| Compound | Symmetry | Theory | Magnetic moment [μB per atom] |
|---|---|---|---|
| Mn3Ni2 | P4/mmm | HSE06 hybrid DFT | 2.81 |